compound & space group & method & screening parameter [Å⁻¹] \\
\hline
BiSc3S6 & P21/m & a fit to the RPA's screening (on r2SCAN's bands) & 1.29 \\
Be1 O2 Zn1 & Pna2$_1$ & a fit to the RPA's screening (on r2SCAN's bands) & 1.49 \\
Ga4 La2 O9 & Pbam & a fit to the RPA's screening (on r2SCAN's bands) & 1.40 \\
Cd6 O8 Pb1 & Fm-3m & a fit to the RPA's screening (on r2SCAN's bands) & 1.38 \\
ScNbNi2Sn2 & I-42d & a fit to the RPA's screening (on r2SCAN's bands) & 1.37 \\
aluminum tetraoxycarbide & Cmc2$_1$ & a fit to the RPA's screening (on r2SCAN's bands) & 1.32 \\
Ge1 Rb2 Te4 Zn1 & I-42m & a fit to the RPA's screening (on r2SCAN's bands) & 1.13 \\
Ag3 As1 Se3 & R3c & a fit to the RPA's screening (on r2SCAN's bands) & 1.26 \\
Al1 N3 Si1 Sr1 & Pmn2$_1$ & a fit to the RPA's screening (on r2SCAN's bands) & 1.40 \\
Ag2 In2 S3 Se1 & C2 & a fit to the RPA's screening (on r2SCAN's bands) & 1.22 \\
Ca1 Ge1 Se2 & R-3m & a fit to the RPA's screening (on r2SCAN's bands) & 1.22 \\
Ra3La4O9 & Cc & a fit to the RPA's screening (on r2SCAN's bands) & 1.36 \\
Ag2 Ge1 Hg1 S2 Te2 & C2 & a fit to the RPA's screening (on r2SCAN's bands) & 1.20 \\
B2 Ca2 O7 Si1 & P-42$_1$m & a fit to the RPA's screening (on r2SCAN's bands) & 1.49 \\
Ga1 Se1 Si1 & R-3m & a fit to the RPA's screening (on r2SCAN's bands) & 1.20 \\
S3 Sb1 Sc1 & P2$_1$/m & a fit to the RPA's screening (on r2SCAN's bands) & 1.25 \\
In5 K1 S8 & C2/m & a fit to the RPA's screening (on r2SCAN's bands) & 1.24 \\
C4 F12 S2 & P2$_1$/c & a fit to the RPA's screening (on r2SCAN's bands) & 1.41 \\
In2 Se1 Te1 & P-6m2 & a fit to the RPA's screening (on r2SCAN's bands) & 1.12 \\
InGaAsP & R3m & a fit to the RPA's screening (on r2SCAN's bands) & 1.20 \\
Al2 S5 Zn2 & C2 & a fit to the RPA's screening (on r2SCAN's bands) & 1.26 \\
β-magnesium silicide & - & a fit to the RPA's screening (on r2SCAN's bands) & 1.13 \\
α-mercurous molybdate & - & a fit to the RPA's screening (on r2SCAN's bands) & 1.30 \\
Sr3Sc4O9 & R3 & a fit to the RPA's screening (on r2SCAN's bands) & 1.41 \\
magnesium boron nitride & P6$_3$/mmc & a fit to the RPA's screening (on r2SCAN's bands) & 1.28 \\
Mg4 Se5 Zn1 & P3m1 & a fit to the RPA's screening (on r2SCAN's bands) & 1.15 \\
Cu1 Na2 Se4 Ta1 & Fddd & a fit to the RPA's screening (on r2SCAN's bands) & 1.14 \\
Mg1 Se2 Zn1 & Pmn2$_1$ & a fit to the RPA's screening (on r2SCAN's bands) & 1.18 \\
β-tantalum oxynitride & - & a fit to the RPA's screening (on r2SCAN's bands) & 1.48 \\
Cd1 Te5 Zn4 & P3m1 & a fit to the RPA's screening (on r2SCAN's bands) & 1.15 \\
In1 K1 Te2 & I4/mcm & a fit to the RPA's screening (on r2SCAN's bands) & 1.14 \\
Mg2V2O7 & P-1 & a fit to the RPA's screening (on r2SCAN's bands) & 1.35 \\